Computed values

Crystal & Space group & Functional & Heat of formation [eV atom⁻¹] \\
\hline
TaPt4 & I4/m, tetragonal & r²SCAN & -0.59 \\
In6NSb2PAs2 & Cm & r²SCAN & -0.15 \\